Calculated properties

HSE06 hybrid DFT run on H-decorated O vacancy near the interface of amorphous HfO2 on amorphous Al2O3, in the amorphous Al2O3, 5.0 Å away from interface 1 (remark: one site in one model; the defect moves or rebonds away from this site; an unsure charge correction; a lower structure may be missing; the passivant doesn't stay bonded at the defect; includes a wider rearrangement of the stack; its depth differs with its charge; not checked against measurements) finished: detachment energy of hydrogen as a free atom when the Fermi level lies at the valence band edge of amorphous HfO2 = 5.29 eV, binding energy of H relative to a free H atom (positive if bound), Fermi level at midgap of amorphous HfO2 = 2.51 eV
HISS run on B on Si's site with added H near the interface of pseudomorphic Si0.75Ge0.25 on Si(001), 7.6 Å deep in Si0.75Ge0.25, measured from interface 1 (remark: one site in one model; the passivant doesn't stay bonded at the defect; not checked against measurements) finished: binding energy Eb referenced to an isolated H atom, positive for a bound state, with the defect charge unchanged at -1 = 0.17 eV
HISS run on N on C's site with added H near the interface of nitrided SiO2 on the polar faces of 4H-SiC, 3.8 Å into the 4H-SiC from interface 1, the Si face, (0001), of 4H-SiC against nitrided SiO2 (remark: one site in one model; not checked against measurements) finished: binding energy Eb referenced to an isolated H atom, positive for a bound state, with the defect charge unchanged at 0 = 2.41 eV, H removal energy referenced to the free atom at EF = (Ec + Ev)/2 of 4H-SiC (positive if bound) = 0.35 eV, BE w.r.t. free H atom (positive = bound, EF at 4H-SiC CB edge) = 2.19 eV
HISS run on dangling bond on a Ga atom bonded to three N, with H added, near the interface of Al2SiO5 on GaN(0001), Al2SiO5/GaN interface 1, gallium-polar (0001) orientation of the GaN, 0.8 Å into the GaN (remark: one site in one model; a lower structure may be missing; not checked against measurements) finished: H removal energy referenced to the free atom at EF = (Ec + Ev)/2 of GaN (positive if bound) = 1.87 eV, binding energy relative to an isolated H atom with the Fermi level at the conduction band minimum of GaN (positive = bound) = 3.24 eV
HSE06 hybrid DFT run on B_Si + H near the Si3N4/Si(001) interface, located in Si, interface 1 at a distance of 0.7 Å (remark: one site in one model; includes a wider rearrangement of the stack; not checked against measurements) finished: binding energy Eb referenced to an isolated H atom, positive for a bound state, with the defect charge unchanged at +1 = 2.12 eV, binding energy Eb referenced to an isolated H atom, positive for a bound state, with the defect charge unchanged at 0 = 2.84 eV, binding energy Eb referenced to an isolated H atom, positive for a bound state, with the defect charge unchanged at -1 = 1.82 eV, H detachment energy to a free atom (electron chemical potential at the Si valence band top, positive if bound) = 2.48 eV, hydrogen binding energy referenced to the free atom for a Fermi level in the middle of the silicon band gap (positive when bound) = 2.84 eV, binding energy relative to an isolated H atom with the Fermi level at the Si conduction band minimum (positive = bound) = 2.27 eV
HISS run on Pt on Si's site with added H near the interface of SiO2 on Si0.75Ge0.25(001) strained to Si, 3.4 Å deep in Si0.75Ge0.25, measured from interface 1 (remark: one site in one model; not checked against measurements) finished: binding energy Eb referenced to an isolated H atom, positive for a bound state, with the defect charge unchanged at +1 = 2.58 eV, binding energy Eb referenced to an isolated H atom, positive for a bound state, with the defect charge unchanged at 0 = 2.33 eV, binding energy Eb referenced to an isolated H atom, positive for a bound state, with the defect charge unchanged at -1 = 2.68 eV, binding energy Eb referenced to an isolated H atom, positive for a bound state, with the defect charge unchanged at -2 = 2.65 eV, binding energy of H in the p-type limit (EF at the Si0.75Ge0.25 VBM, free-atom reference, positive if bound) = 2.46 eV, H removal energy referenced to the free atom at EF = (Ec + Ev)/2 of Si0.75Ge0.25 (positive if bound) = 2.51 eV
HISS run on C on N's site with added H near the interface of Al2O3 on GaN(0001), Al2O3/GaN interface 1, gallium-polar (0001) orientation of the GaN, 1.5 Å into the GaN (remark: one site in one model; includes a wider rearrangement of the stack; its depth differs with its charge; not checked against measurements) finished: binding energy Eb referenced to an isolated H atom, positive for a bound state, with the defect charge unchanged at +4 = 3.40 eV, binding energy Eb referenced to an isolated H atom, positive for a bound state, with the defect charge unchanged at +3 = 2.70 eV, binding energy Eb referenced to an isolated H atom, positive for a bound state, with the defect charge unchanged at +2 = 2.66 eV
r2SCAN meta-GGA run on regular As–As bond with a single additional H atom, near the Al2O3/As-terminated In0.5Ga0.5As(001) interface, in In0.5Ga0.5As, 1.2 Å from the lower As-terminated In0.5Ga0.5As(001)/Al2O3 interface (no. 2) (remark: one site in one model; a lower state of another sort isn't counted; includes a wider rearrangement of the stack; not checked against measurements) finished: binding energy Eb referenced to an isolated H atom, positive for a bound state, with the defect charge unchanged at 0 = 2.20 eV
r2SCAN meta-GGA run on C on O's site with added H near the interface of amorphous SiO2 on amorphous InGaZnO4, 1.7 Å into the amorphous InGaZnO4 from interface 1 (remark: one site in one model; includes a wider rearrangement of the stack; an unsure charge correction; the passivant doesn't stay bonded at the defect; not checked against measurements) finished: binding energy Eb referenced to an isolated H atom, positive for a bound state, with the defect charge unchanged at +4 = 1.20 eV
HSE06 hybrid DFT run on N dangling bond back-bonded to two Si with H added, near the interface of Si3N4 with the polar faces of Al0.25Ga0.75N, 5.4 Å on the a-Si3N4 side of interface 1, Al0.25Ga0.75N(0001) metal face (remark: one site in one model; a lower structure may be missing; a form with H as a separate proton is probably lower; not checked against measurements) finished: binding energy Eb referenced to an isolated H atom, positive for a bound state, with the defect charge unchanged at 0 = 4.76 eV, binding energy of H in the p-type limit (EF at the Al0.25Ga0.75N VBM, free-atom reference, positive if bound) = 3.01 eV
HISS run on C replacing O, plus added H, near the interface of an amorphous Al2O3 layer on amorphous InGaZnO4, in the amorphous InGaZnO4, 6.3 Å away from interface 2 (remark: one site in one model; includes a wider rearrangement of the stack; an unsure charge correction; the passivant doesn't stay bonded at the defect; not checked against measurements) finished: binding energy Eb referenced to an isolated H atom, positive for a bound state, with the defect charge unchanged at +4 = -0.12 eV
HSE06 hybrid DFT run on an O vacancy with added H near the interface of monoclinic HfO2(001) on amorphous SiO2, 0.7 Å into the monoclinic HfO2 from interface 1 (remark: one site in one model; the defect moves or rebonds away from this site; the passivant doesn't stay bonded at the defect; includes a wider rearrangement of the stack; its depth differs with its charge; not checked against measurements) finished: binding energy (positive if bound) relative to a free H atom (Fermi level at the VBM of monoclinic HfO2) = 5.39 eV, binding energy (positive if bound) relative to a free H atom (Fermi level at mid-gap of monoclinic HfO2) = 2.55 eV
HISS run on near-interface V_O–H complex for HfO2/SiO2 on Si(001) in model 2, 0.8 Å deep in a-SiO2 from interface 1 (top (001) surface of Si) (remark: one site in one model; the passivant doesn't stay bonded at the defect; includes a wider rearrangement of the stack; not checked against measurements) finished: binding energy Eb referenced to an isolated H atom, positive for a bound state, with the defect charge unchanged at 0 = 0.89 eV
r2SCAN meta-GGA run on N on Si's site with added H near the interface of SiO2 on Si(001) (model 2), 3.1 Å into the Si from interface 1 (remark: one site in one model; not checked against measurements) finished: binding energy Eb referenced to an isolated H atom, positive for a bound state, with the defect charge unchanged at 0 = 3.14 eV, H detachment energy to a free atom (electron chemical potential at the Si valence band top, positive if bound) = 3.14 eV, hydrogen binding energy referenced to the free atom for a Fermi level in the middle of the silicon band gap (positive when bound) = 3.14 eV, binding energy relative to an isolated H atom with the Fermi level at the Si conduction band minimum (positive = bound) = 3.04 eV